Simulation summary

- surface-bound NH₂ on the (110) facet of tungsten, lateral cell area: 1.14 nm²: rev-vdW-DF2 work function Φ at 0.9 nm⁻² 4.66 eV, average QTAIM (Bader) charge per adsorbate at 0.9 nm⁻² -0.51 e, work function Φ at 3.5 nm⁻² 3.84 eV, average QTAIM (Bader) charge per adsorbate at 3.5 nm⁻² -0.54 e, work function Φ at 5.3 nm⁻² 3.33 eV, average QTAIM (Bader) charge per adsorbate at 5.3 nm⁻² -0.55 e
- gallium mononitride (GaN), substitutional Sr impurity at the Ga site (Sr_Ga), lowest-energy configuration for each charge state: r2SCAN (remark: not checked against measurements) relaxation volume ΔV_rel of the -1 charge state, Fermi energy at the valence band edge 15.6 Å3, relaxation volume in charge state -1 with the Fermi level at the conduction band minimum 9.9 Å3, formation energy shift per percent of tensile biaxial (001) strain, q = -1, at E_F = E_V -299 meV/%, dE^f/dε under [100] uniaxial tension, charge state -1, E_F = E_V -101 meV/%
- BF3 adsorbed on amorphous HfO2 with 6.7 OH per nm², coverage 0.84 per nm², intact: RPBE-D3//r2SCAN+rVV10 (remark: not checked against measurements; one small patch, and a learned potential made the glass; a bond of the surface opens) binding energy to the surface (negative if bound) -1.38 eV
- near-interface oxygen vacancy in a-SiO₂/a-InGaZnO₄, structural model 2, at a depth of 0.5 Å in amorphous InGaZnO₄ from interface 1: TASK (remark: one site in one model; shallow levels aren't counted; includes a wider rearrangement of the stack; a lower structure may be missing) thermodynamically stable charge state with E_F at the valence band maximum of amorphous InGaZnO₄ 2 e, stable charge state at the CBM of amorphous InGaZnO₄ 0.00 e
- an extra Ba atom in organosilicate glass (SiCOH) with two methyl groups to three Si, charge +1, Fermi level at mid-gap, mean over cells' lowest sites: PBEsol on r2SCAN geometries (remark: not checked against measurements; the glass is a bond-switching model) incorporation energy with respect to bulk Ba -0.54 eV, incorporation energy relative to an isolated Ba atom -2.65 eV
- AlH₂Cl* on Ru(0001): RPBE//rev-vdW-DF2 (remark: the same calculation in rev-vdW-DF2 missed its lab check on binding energies) free energy of adsorption with harmonic vibrational contributions at 200 °C and 10 Pa -1.69 eV, free energy of adsorption with harmonic vibrational contributions at 300 °C and 10 Pa -1.44 eV, free energy of adsorption with harmonic vibrational contributions at 400 °C and 10 Pa -1.20 eV
- V_O–N complex near the a-Al₂O₃/a-InGaZnO₄ interface, at a depth of 0.2 Å in amorphous InGaZnO₄ from interface 1: r2SCAN (remark: one site in one model; not checked against measurements) binding energy of N relative to a free N atom (positive if bound), charge state +1 before and after binding 3.51 eV, binding energy of N relative to a free N atom (positive if bound), charge state 0 before and after binding 3.83 eV
- Pca21-phase Hf₀.₅Zr₀.₅O₂ doped with 3.12% La and 3.12% Al (cation-site basis) and containing 1.56% compensating O vacancies (O-site basis), at zero stress, single quasirandom Hf₁₅Zr₁₅LaAlO₆₃ supercell without domain walls, tensor axes: 1 long axis, 3 along P (P = 0 in fluorite): LDA (remark: not checked against measurements) piezoelectric strain constant d33 -4.3 pm/V, piezoelectric strain constant d31 -0.5 pm/V, piezoelectric strain constant d32 -3.1 pm/V, piezoelectric strain constant d15 -1.7 pm/V, piezoelectric strain constant d24 6.5 pm/V, d33,f of a substrate-clamped film along the c axis -5.49 pm/V
- dissociation step *CH₂CNCH₂ → *CH₂N + *CH₂C on the (110) facet of RhAl terminated by both Al and Rh: harmonic transition-state theory on RPBE//rev-vdW-DF2 log10 of the forward rate constant in s⁻¹ at 200 °C 2.6, log10 of the forward rate constant in s⁻¹ at 300 °C 4.6, log10 of the forward rate constant in s⁻¹ at 400 °C 5.9, log10(k_rev/s⁻¹) at 300 °C, per site at unit coverages 3.8
- scandium trialuminide (Al₃Sc) (space group Pm3̄m), Mg diffusion via vacancies, on the Al sublattice, in a pair with one Al vacancy: r2SCAN (remark: not checked against measurements) E_b(solute–vacancy), with E_b > 0 for attraction -0.05 eV
- H⁺ fragment ion production via e⁻ + AlHFCl → AlFCl + H⁺ + 2e⁻ in the gas phase: CCSD(T)//ωB97X-D3(BJ) (remark: not checked against measurements) thermodynamic energy threshold E_thr at 0 K 17.23 eV
- adsorbed SiCl₂F on Si-terminated Mo₃Si(110): rev-vdW-DF2 Bader net charge Q_ads -0.45 e, work-function difference between the surface with and without the adsorbate, one adsorbate per 1.35 nm² 0.56 eV, highest harmonic vibrational frequency of the adsorbate 811 1/cm
- gas-phase dissociation BH2(vinyl) → BH2 + C2H3: r2SCAN-D4//ωB97X-D3(BJ) (remark: not checked against measurements) BDE at 0 K 4.70 eV
- β-Si₃N₄(0001) slab capped with 6.0 OH/nm² and 6.0 NH/nm², etch step (*N)2(*NH)SiF + HF(g) → (*N)2SiF2···*NH2 (HF adding across the Si-N back bond (to *NH), with a neighbouring group of the surface as the proton's relay), 1.50 nm² slab model: HSE06-D3(BJ)//r2SCAN+rVV10 (remark: r2SCAN+rVV10 missed its lab check on barriers; the surface is metastable, as it has a lower form) reaction barrier measured from the adsorbed initial state 1.31 eV, relative TS energy (separated reactants = 0) 0.80 eV, reverse activation barrier 0.46 eV
- interstitial hydrogen in amorphous indium gallium zinc oxide (In:Ga:Zn = 3:1:2), avg. over sites: HSE06 (relaxed in HSE06) (remark: a learned potential made the glass; probably too shallow; leaves out levels buried in the valence band, so may be too shallow) occupied KS level of H measured from the conduction-band minimum, q = -1 -1.88 eV
- IGZO (ZnInGaO₄) (space group R3m), oxygen monovacancy (V_O), direction-averaged, ordered crystal model, O site in a 1 Ga/3 Zn coordination shell, defect charge q = +2, phonon-electron scattering omitted: PBEsol (partly with r2SCAN force constants) + T-matrix and Boltzmann transport (remark: the same calculation in r2SCAN missed its lab check on dopants that give free carriers; the defect's scattering is probably a little low; the real, disordered material conducts heat much less well; a lower structure may have been missed; this charge state may not be the stable one) κ_lat(300 K) at a defect concentration of 1×10¹⁷ cm⁻³ 23.2 W m-1 K-1, phonon heat conductivity for 1 × 10¹⁸ defects per cubic centimetre at 300 K 23.1 W m-1 K-1, phonon contribution to the thermal conductivity at 300 K with 1 × 10¹⁹ defects per cm³ 22.0 W m-1 K-1, lattice contribution to the thermal conductivity at 300 K with 1 × 10²⁰ defects per cm³ 17.3 W m-1 K-1, phonon heat conductivity for 1 × 10²¹ defects per cubic centimeter at 300 K 9.30 W m-1 K-1
- non-crystalline TiO₂ with 4.1 surface OH groups per square nanometer, reaction MoOCl4 → MoOCl3* + Cl*, slab cell with a surface area of 1.46 nm²: r2SCAN+rVV10 (remark: one patch of a glass that a learned potential made) Bader net atomic charge of the reacting Ti at the saddle point 2.34 e, Bader net atomic charge of the reacting O at the saddle point -1.18 e, Bader net atomic charge of the reacting Mo at the saddle point 2.47 e, Bader net atomic charge of the reacting Cl at the saddle point -0.65 e
- C₂HF₅ → C₂F₅ + H (gas phase), parent molecule: pentafluoroethane: PBE0-D3(BJ)//ωB97X-D3(BJ) (remark: not checked against measurements) BDE at 0 K 4.17 eV
- Si-terminated C49-TiSi₂(021) slab (cell edges a < c < b) with adsorbed SiBrCl₃: rev-vdW-DF2 (remark: this method missed its lab check on binding energies) free energy of adsorption with harmonic vibrational contributions at 200 °C and 10 Pa 0.88 eV, free energy of adsorption with harmonic vibrational contributions at 300 °C and 10 Pa 1.13 eV, free energy of adsorption with harmonic vibrational contributions at 400 °C and 10 Pa 1.37 eV
- cyclo[C(CHCH)CHCHCHCH] adsorbed on Al/Co-terminated CoAl(110): rev-vdW-DF2 Bader net charge Q_ads -1.48 e, work-function difference between the surface with and without the adsorbate, one adsorbate per 0.91 nm² -0.77 eV, highest harmonic vibrational frequency of the adsorbate 3103 1/cm
- clean AlN(101̄0) slab, O atom (bonded to H and C, and to Al of the surface) of intact adsorbed acetylacetone (enol), surface coverage 1.08 nm⁻²: r2SCAN ΔSCF on r2SCAN+rVV10 geometries (remark: its lab check passed, but had no case like this; at best metastable, as a reacted form is lower) BE(O 1s) relative to E_vac of the surface prior to adsorption (single-line experimental calibration) 538.89 eV
- the reaction cyclo[CCCH(O)CHCHCH]* → CHCHCHCCCHO* on Ir(211): r2SCAN+rVV10//rev-vdW-DF2 (remark: the same calculation in rev-vdW-DF2 missed its lab check) E_TS − E_IS, with the adsorbed reactant as initial state 0.88 eV
- Si(110)-H surface, reaction GaCl3(g) + H* → GaCl2* + HCl(g) (exchange with a surface group; the two bonds swap partners) at a surface Si atom, lateral cell area of 1.25 nm²: rev-vdW-DF2//r2SCAN+rVV10 (remark: not checked against measurements; other bonds change too) energy of reaction between isolated reactants and isolated products 0.19 eV, E_rxn with the gaseous product still adsorbed, relative to the separated reactants -0.01 eV, energy required to desorb the gaseous product 0.21 eV
- beta-gallium sesquioxide, N–vacancy defect pair (N_O–V_Ga), charge +4, at a 4-fold site of Ga and a 4-fold site of O, C1 but nearly Cs symmetry, local vibrational mode: the highest of 3, mainly a stretch of O-N: r2SCAN (remark: its lab check passed, but had no case like this) harmonic vibrational frequency 1408 1/cm, harmonic vibrational frequency with the defect's ¹⁴N replaced by ¹⁵N 1374 1/cm, harmonic wavenumber after ¹⁶O → ¹⁸O isotopic substitution of one oxygen atom 1.24 Å from the defect's nitrogen 1391 1/cm
- MgO in the B1 (NaCl) phase, stress-free, space group Fm-3m, pseudocubic axes a ≤ b ≤ c: PBEsol on r2SCAN+rVV10 geometries (remark: this method missed its lab check) electronic contribution to the permittivity along a 3.15, high-frequency dielectric constant along b 3.15, optical dielectric constant along the c axis 3.15
- amorphous indium zinc oxide with an atomic In:Zn ratio of 1:3, O vacancy holding one H (charge 0; as H on metal; the missing O was bonded to 2 In and 2 Zn; nearest metals Zn at 2.0 Å, In at 2.1 Å, In at 2.4 Å, Zn at 3.0 Å and Zn at 3.1 Å): LAK on r2SCAN geometries (remark: not checked against measurements; a learned potential made the glass; this form is never the stable one in HSE06) standard deviation of the full EPR spectrum due to In, Ga and H hyperfine splittings 483.9 mT, rms EPR linewidth ΔB_rms (whole pattern, In, Ga and H hyperfine structure, top-contributing nucleus left out) 3.8 mT, participation ratio P of the spin distribution (~150-atom cell, whole cell = 1) 0.043
- bare Cu(111) vs. amorphous Si₃N₄ (4.3 nm⁻² NH₂, 4.3 nm⁻² NH), initial uptake of tetrakis(tert-butoxo)hafnium after the inhibitor pyridine (100 Pa; a layer with a one-molecule gap in each cell wherever it stays), precursor pressure of 10 Pa: transition-state theory on rev-vdW-DF2//r2SCAN+rVV10 (no better than guessing on published processes) (remark: this method missed its lab check on sticking probabilities; first steps on ideal surfaces, not a film's selectivity; one patch of a glass that a learned potential made; the limits are for a further step that takes 1 s or no time; the slab has a lower form; this approach missed its lab check on selectivity; uptake on Cu(111) is rough) lower bound on log10 of the ratio of uptake rates, Cu(111) to Si₃N₄, at 250 °C -3.2, lower bound on log10 of the ratio of uptake rates, Cu(111) to Si₃N₄, at 350 °C -4.1, orders of magnitude by which uptake on Cu(111) is faster than on Si₃N₄ at 250 °C, upper limit -0.3, orders of magnitude by which uptake on Cu(111) is faster than on Si₃N₄ at 350 °C, upper limit 0.2
- gas-phase reaction Ir(tfac)3 → Ir(tfac)2 + tfac, tfac: trifluoroacetylacetonato: a collision-limit estimate on ωB97M(2)//PBE0-D3(BJ) (remark: not checked against measurements) upper-limit estimate of log10(k_∞ / s⁻¹) at T = 200 °C -16.2, upper-limit estimate of log10(k_∞ / s⁻¹) at T = 300 °C -9.5, upper-limit estimate of log10(k_∞ / s⁻¹) at T = 400 °C -4.9
- scission of surface-bound COOH into surface-bound CO and OH on Mo(110): harmonic transition-state theory on RPBE//rev-vdW-DF2 log10 of the forward rate constant in s⁻¹ at 200 °C 9.2, log10 of the forward rate constant in s⁻¹ at 300 °C 9.8, log10 of the forward rate constant in s⁻¹ at 400 °C 10.3, log10(k_rev/s⁻¹) at 300 °C, per site at unit coverages -1.2
- low-cristobalite SiO₂(101) (single-silanol coverage: 4.9 nm⁻²), band of the bend of OH bonded to Hf and Si (one mode per cell) at the reacting site after the step Hf-O-H* + HfCl4 → Hf-O-HfCl3* + HCl (earlier: HfCl4 binds at O-H and loses Cl as HCl, then H2O replaces the grafted group's Cl with OH, releasing HCl (three times)), A_cell = 1.6 nm²: PBEsol (remark: not checked against measurements; the product may have lower forms) I_IR per cell (E ⊥ surface) 220 km/mol
- amorphous Hf2Si2O5N2, reaction Hf-O + HF → Hf-F + H-O of one molecule with one Hf-O bond, lowest found in a search over such bonds: rev-vdW-DF2 on r2SCAN+rVV10 geometries (remark: the same calculation in r2SCAN+rVV10 missed its lab check on reaction energies; a learned potential made the glass; the search is unsure in glasses with a metal; the attacked bond doesn't fully break) net reaction energy E_rxn (reference: molecule in vacuum and empty glass matrix, negative values favorable) -2.45 eV
- Al at the fcc Cu Σ17(410)[001] symmetric tilt grain boundary, one segregated atom for every 0.79 nm² of boundary: RPBE (remark: the same calculation in r2SCAN missed its lab check) segregation energy at the most stable site, relative to a substitutional site in bulk Cu (negative = favorable segregation) -0.06 eV